Simulation summary

| crystal | symmetry | theory | cross-section at the first peak of the N K edge with a whole hole [Mb] | first peak of the N K edge with a whole hole [eV] | first inflection of the N K edge with a whole hole [eV] | tallest peak of the N K edge with a whole hole [eV] |
|---|---|---|---|---|---|---|
| (NH4)2SiF6 | #225 | r2SCAN, with a whole hole | 8.240 | 406.6 | 406.1 | 406.6 |